{"formula": "Mg4PdRh", "sg": "Cmmm", "xc": "r²SCAN", "volume [Å³ per atom]": 17.4}
{"formula": "CsK2InBr4", "sg": "I4/mmm", "xc": "HSE", "lattice constant a [Å]": 6.901, "lattice constant c [Å]": 13.70, "density [g/cm³]": 3.286, "mean distance to the nearest neighbour [Å]": 3.369, "shortest distance from K to its first shell of neighbours [Å]": 3.425, "longest distance from K to its first shell of neighbours [Å]": 3.454}
{"formula": "Rb2I3BrF2", "sg": "I4mm", "case": "on the lattice of Cs2I3BrF2", "xc": "GGA-PBEsol", "elastic constant C11 [GPa]": 7.28, "elastic constant C12 [GPa]": 7.53, "elastic constant C13 [GPa]": 2.79, "elastic constant C33 [GPa]": 50.49, "elastic constant C44 [GPa]": -1.67}
{"formula": "Au2InAlSSe3", "sg": "P1", "xc": "HSE", "volume [Å³ per atom]": 26.2}
{"formula": "La3Au2Pb4", "sg": "C2/m", "xc": "r²SCAN", "bulk modulus [GPa]": 55}
{"formula": "wurtzite CdSe", "sg": "P63mc", "case": "+2.25% shear strain between [11-20] and [0001]", "xc": "GGA-PBEsol", "hole mass (harmonic mean over directions) [m_e]": 0.165, "energy relative to the unstrained cell [meV/atom]": 0.572, "shear stress [GPa]": 0.290, "measured": "unstrained CdSe (P63mc): hole mass 0.6 m_e"}
{"formula": "Rh7Cd", "sg": "Fm-3m", "xc": "PET-OMat-S (machine-learned potential)", "energy of formation [eV per atom]": 0.06}
{"formula": "AgCN (silver(I) cyanide)", "sg": "R3m", "xc": "LDA", "remark": "doubtful: it relaxed to a cell whose proportions differ from the given one's by over 8%", "volume [Å³ per atom]": 16.0}